Simulation summary

Q: What does DFT (r2SCAN) give for the (0 1 0) surface of Pr3Tb3Al2Br6 (space group No. 69) (remark: on the PrTb3Al2Br2 side of (010), nearest to Al and Tb)?
A: The r²SCAN barrier height Eb for dissociative chemisorption of gaseous H2 is 0.12 eV, the r2SCAN E_act for H2_ads dissociation is 0.44 eV and the TS energy for H2 bond scission calculated with the r2SCAN meta-GGA is 0.12 eV.

Q: What does DFT (r2SCAN) give for Lu3AlS6 (space group No. 206)?
A: The ΔEf is -1.98 eV per atom.

Task: estimate the DFT (r2SCAN) result for KCa3Pb3Cl13 (space group No. 146).
Answer: bulk elastic modulus 28 GPa

Task: estimate the r2SCAN+D4 result for ordered Hf1.5Ti0.5Po (space group No. 51).
Answer: D_calc 10.81 g/cm3, E_compound − E_competing phases 23 meV/atom and D(EF) 0.49 per eV per atom

Q: What does DFT (r2SCAN) give for the (1 0 3) surface of inverse spinel NiFe2O4 (space group No. 74) (remark: may be polar)?
A: The γ_surf is 1.60 J/m².

Task: estimate the r2SCAN+U result for KCu3Ni3Sc(P2O7)4 (space group No. 3).
Answer: calculated E_gap 2.07 eV

Q: What does DFT (r2SCAN) give for Sc5Al3 (space group No. 193)?
A: The net spin moment is 0.00 μB per atom.

Task: estimate the r2SCANh result for Ag16Hg7PdGe8S32 (space group P1).
Answer: ΔEf -0.32 eV per atom

Task: estimate the DFT (r2SCAN) result for Ti3W4C7 (space group No. 156).
Answer: D_calc 11.11 g/cm3, E_compound − E_competing phases 54 meV/atom, cohesive energy Ec 7.58 eV per atom and D(EF) 0.16 per eV per atom

Task: estimate the DFT (r2SCAN) result for Na2RhF6 (space group No. 162).
Answer: ΔEf -2.36 eV per atom

Task: estimate the DFT (r2SCAN) result for the (1 0 1) surface of MgCuZn (space group No. 74).
Answer: γ_surf 1.37 J/m²

Task: estimate the r2SCAN+rVV10 result for CO2 (space group No. 136).
Answer: net spin moment 0.00 μB per atom